compound & symmetry & system & functional & remark & E$_{vac}$ − E$_{CBM}$ [eV] & expt. \\
\hline
Pt$_{6}$TeSe$_{10}$S & - & ultrathin sheet & r²SCAN & doubtful & 4.32 & - \\
(11$\bar{2}$0)-oriented PbSn$_{2}$Se$_{3}$ surface & P$\bar{3}$m1, No. 164 & 4.2 Å thin film & r²SCAN & - & 3.40 & - \\
Bi$_{2}$Te$_{2}$S & - & ultrathin sheet & r²SCAN & - & 4.52 & - \\
(100)-oriented LiSbTe$_{2}$ surface & P$\bar{4}$2$_{1}$m, No. 113 & 11.0 Å thin film & rev-vdW-DF2 & doubtful: the cell's symmetry or starting geometry may have kept it from a lower structure & 4.86 & - \\
(001)-oriented B1 lead monoselenide surface & - & 15.3 Å thin film & HSE06@PBE & - & 3.67 & PbSe (Fm-3m): electron affinity 4.2 eV \\
tin(II) oxide & Pmn2$_{1}$, No. 31 & ultrathin sheet, 1 monolayer & HSE & - & 2.60 & SnO (P4/nmm): electron affinity 3.8 eV (printed film about 4 nm thick, UPS) \\
(100)-oriented anatase-type tin(IV) oxide surface & - & 6.0 Å thin film & HSE06@PBE & - & 4.95 & SnO2 (rutile, P42/mnm): electron affinity 4.5 eV (approximate, from conduction band minimum versus vacuum) \\
CdCl2-type cobaltous chloride & - & ultrathin sheet, number of layers: 5 & rVV10 & - & 6.08 & - \\
(001)-oriented cadmium dichloride surface & Pnnm, No. 58 & 3.9 Å thin film & GGA-PBEsol & - & 4.40 & - \\
(0001)-oriented corundum-type gallium sesquioxide surface & - & 9.0 Å thin film & HSE06@PBE & - & 3.61 & Ga2O3 (C2/m): electron affinity 4 eV \\
(100)-oriented hafnium(IV) oxide surface & P4$_{2}$/nmc, No. 137 & 5.4 Å thin film & GGA-PBE & - & 2.22 & HfO2 (phase not stated): electron affinity 2.5 eV \\
SnSSe & C2/m, No. 12 & ultrathin sheet, number of layers: 2 & HSE06@PBE & - & 5.07 & - \\
WSSe & P3m1, No. 156 & ultrathin sheet, number of layers: 3 & r²SCAN & doubtful & 5.32 & - \\
(110)-oriented indium monoantimonide-I surface & - & 18.2 Å thin film & r²SCAN & - & 4.08 & electron affinity 4.59 eV (single crystal, (110) face, photoelectric threshold minus gap) \\
(0001)-oriented InGaO$_{3}$ surface & R$\bar{3}$, No. 148 & 9.5 Å thin film & PBE0@PBE & - & 4.06 & - \\
GdH3O3 & P63/m & (0001) surface, 5.4 Å film & GGA-PBE & - & 2.38 & - \\
niningerite (magnesium monosulfide) & - & (110) surface plane, 5.5 Å thin film & GGA-PBEsol & - & 3.96 & - \\
Li4AuCuSb2 & R3m & (11-20) surface, 11.3 Å film & DFT-LDA & - & 3.43 & - \\
(11$\bar{2}$0)-oriented CuPt-ordered GaAlAs$_{2}$ surface & R3m, No. 160 & 10.1 Å thin film & PBE+D3 & - & 4.36 & - \\
AlBN2 & P3m1 & (11-20) surface, 8.6 Å film & GGA-PBEsol & - & 2.46 & - \\
CsKBr$_{2}$ & - & (11$\bar{2}$0)-oriented film, thickness ≈ 7 Å, Tl substituted for the outermost Cs & GGA-PBEsol & - & 2.32 & - \\
(10$\bar{1}$0)-oriented wurtzite aluminium nitride surface & - & 8.1 Å thin film & GGA-PBEsol & - & 3.16 & AlN (P63mc): electron affinity 1.9 eV \\
PbSeO3 & P21/m & sheet, 2 layers & HSE06@PBE & - & 2.34 & - \\
Sc2AlN3 & C2/m & (001) surface, 11.8 Å film & r²SCAN & - & 2.52 & - \\
(001)-oriented SiGe surface & C2/m, No. 12 & H-terminated 13.4 Å slab & AM05 & - & 3.56 & - \\
Hf3TiS8 & P-3m1 & sheet, 1 layer & GGA-PBE & - & 5.64 & - \\
(001)-oriented yttrium orthoniobate surface & P2/c, No. 13 & 7.9 Å thin film & GGA-PBEsol & - & 3.64 & - \\
CdBiO$_{2}$Cl & - & ultrathin sheet & PBE0@PBE & - & 3.03 & - \\
(010)-oriented Al$_{5}$InP$_{6}$ surface & Cm, No. 8 & 11.7 Å thin film & HSE & - & 4.23 & - \\
(11$\bar{2}$0)-oriented rhombohedral elemental antimony surface & - & 6.6 Å thin film & r²SCAN & - & 4.44 & - \\
zinc-blende CdTe & F-43m & (110) surface, 9.3 Å film & GGA-PBE & - & 3.95 & CdTe (F-43m): electron affinity 4.28 eV (p-type) \\
(10$\bar{1}$1)-oriented ilmenite-type lithium metaniobate surface & R$\bar{3}$, No. 148 & 13.0 Å thin film & vdW-DF2 & - & 4.09 & LiNbO3 (R3c): electron affinity 1.5 eV \\